First-principles data

Q: What does vdW-DF-cx give for the (11-20) facet of SrCoGe2 (space group R-3m) (8.0-Å-thick slab) (remark: doubtful: it includes the strain energy of another functional's geometry)?
A: The surface energy γ is 1.19 J/m2.

Task: estimate the PET-OMat-S+D3(BJ) (machine-learned potential) result for Nb_Hf (4-fold site) in HfZrS3Te (space group P2/m) (1 in every 4 substituted).
Answer: ΔE_sub 1.78 eV

Task: estimate the AM05 result for W_Mo (next to 6 Se) in a sheet of NbMo2Se4Te2 (1 in every 6 substituted) (remark: doubtful: the cells may differ in a second way, such as a distortion that only some of them made, so their differences needn't come from the stated change).
Answer: DOS near E_F (about ±0.4 eV) 0.564 states/eV per atom

Q: What does HSE give for neutral Ir_Ti in TiTaIr2 (space group P4/mmm) (relative to the pure elements, supercell of 32 atoms) (remark: doubtful: it includes the strain energy of another functional's geometry)?
A: The formation enthalpy is 0.91 eV.

Q: What does HSE give for Ga substituting for Se in AuCuSeS3 (space group P21/m) (12.5% Ga)?
A: The computed largest eigenvalue gap in the neighborhood of the Fermi level is 0.376 eV, the computed occupied-unoccupied gap is 0.376 eV and the maximum spin magnetic moment on a single atom is 0.150 μ_B.

Q: What does r²SCAN+D3(BJ) give for a sheet of NbMoSe4 (space group C2/m) (3 layers)?
A: The cleavage energy E_cl is 0.51 J/m2.

Task: estimate the r²SCAN result for a thin film exposing the (010) face of OsTe2 (≈13 Å thick, Te → S substitution at the outermost Te sites).
Answer: E_vac − E_CBM 4.76 eV

Q: What does GGA-PBEsol give for the (110) facet of Ba2P (space group Fd-3m) (11.6-Å-thick slab)?
A: The work function is 2.23 eV.